{"formula": "interstitial H near the interface of monoclinic HfO2(001) on amorphous SiO2", "case": "2.3 Å into the monoclinic HfO2 from interface 2, bonded to 1 O at charge +1, bonded to 2 Hf at charge -1", "xc": "r2SCAN meta-GGA", "remark": "one site in one model; a metastable level in HSE06; its depth differs with its charge; the same calculation in HSE06 missed its lab check", "E(0/-1) − Ev, m-HfO2 [eV]": 1.55}